baddeleyite-type HfO₂, substitutional nitrogen on the oxygen site paired with substitutional indium on the hafnium site (N_O–In_Hf), charge +1, spin 1/2, on the O site with 3 Hf at a mean 2.08 Å, about C1 symmetry, nucleus: In with 6 O at 2.09 to 2.31 Å, part of the defect, 3.1 Å from the atom with the most spin / HSE06 (remark: the isotropic part lacks core polarization) / isotropic hyperfine coupling constant a_iso for ¹¹⁵In: 1.51 MHz / axial hyperfine parameter b for indium-115 (with A∥ = a + 2b): 0.45 MHz